## beta-gallium(III) oxide (space group #12), Al-H pair (Al_Ga–H_i), q = +1, 6-fold coordinated Ga site, host Ga–O bond lengths 1.94–2.08 Å
r²SCAN results
mean Bader charge per atom for 2 O atoms lying 3.0 Å from the defect center: -1.38 e
mean Bader charge per atom for 2 O atoms lying 3.5 Å from the defect center: -1.31 e
mean Bader charge per atom for 2 O atoms lying 3.8 Å from the defect center: -1.29 e
mean Bader charge per atom for 2 Ga atoms lying 3.8 Å from the defect center: 2.00 e
net atomic charge from Bader analysis for one O atom 4.6 Å from the center of the defect: -1.30 e
net atomic charge from Bader analysis for one O atom 4.9 Å from the center of the defect: -1.29 e

## fluorinated m-HfO2(001) with 7.6 bridging F/nm², surface O atom (bonded to 2 Hf, and to Si of the adsorbate; level with the adsorbate-free surface's top heavy atom) beside reacted SiMe3Cl (split into C3H9Si (on O) and Cl (on Hf)), surface coverage 0.95 nm⁻²
r2SCAN on r2SCAN+rVV10 geometries results
remark: one of several forms of this termination; the surface is metastable, as it has a lower form; other products may be lower
Bader effective charge of oxygen in the ground state: -1.46 e
atoms-in-molecules (AIM) charge on O with the core vacancy present and its charge counted: -0.87 e

## a-SiO2 (4.1 OH/nm²), O atom (in C4H10AlO; bonded to C and Al; accepting an H bond from O) of reacted AlMe2(OiPr) (split into C4H10AlO (on O) and CH3 (on Si)), surface coverage 0.69 nm⁻²
r2SCAN on r2SCAN+rVV10 geometries results
remark: one small patch, and a learned potential made the glass; the surface is metastable, as it has a lower form; other products may be lower
Bader effective charge of oxygen in the ground state: -1.39 e
atoms-in-molecules (AIM) charge on O with the core vacancy present and its charge counted: -0.79 e
Bader electrons gained by the adsorbate upon core-hole creation (overestimates the charge transfer): 0.15

## hydroxylated α-Al2O3(0001), with 15.3 bridging OH per nm², surface O atom (bonded to H and 2 Al, and to Hf of the adsorbate; donating an H bond to O; level with the adsorbate-free surface's top heavy atom) beside the adsorbed product of the step O-Hf(NEtMe)3* + H2O → O-Hf(NEtMe)2(OH)* + HNEtMe (earlier: Hf(NEtMe)4 binds at O-H and loses NEtMe as HNEtMe), coverage 0.73 per nm²
r2SCAN on r2SCAN+rVV10 geometries results
remark: the product may have lower forms
Bader effective charge of oxygen in the ground state: -1.49 e
atoms-in-molecules (AIM) charge on O with the core vacancy present and its charge counted: -0.92 e

## InGaZnO4 (space group P2/m), Al on Ga's site next to a vacancy of In, Ga and Zn ordered in rows, charge -3, on the In site with 6 O at 2.15 to 2.21 Å
r²SCAN results
net atomic charge from Bader analysis for one O atom 3.1 Å from the center of the defect: -1.44 e
net atomic charge from Bader analysis for one O atom 3.2 Å from the center of the defect: -1.26 e
net atomic charge from Bader analysis for one O atom 3.3 Å from the center of the defect: -1.29 e
net atomic charge from Bader analysis for one In atom 3.7 Å from the center of the defect: 1.93 e
net atomic charge from Bader analysis for one O atom 3.8 Å from the center of the defect: -1.37 e
net atomic charge from Bader analysis for one O atom 4.2 Å from the center of the defect: -1.29 e

## pristine (-111) facet of m-ZrO2, surface O atom (bonded to 2 Zr, and to Si of the adsorbate; 0.2 Å above the adsorbate-free surface's top heavy atom) beside reacted SiH2I2 (split into H2ISi (on O and Zr) and I (on Zr)), surface coverage 0.75 nm⁻²
r2SCAN on r2SCAN+rVV10 geometries results
remark: other products may be lower
Bader effective charge of oxygen in the ground state: -1.52 e
atoms-in-molecules (AIM) charge on O with the core vacancy present and its charge counted: -0.90 e